Simulation summary

When rhombohedral ZrPbAl2O6 [#146] (R3 configuration, 23% heteroatomic pairs) is calculated with r²SCAN, the volume per atom is 11.3 A^3/atom.
We ran RPA@r2SCAN on orthorhombic Al2CuIr [#67] and found that its heat of formation is -0.69 eV/atom.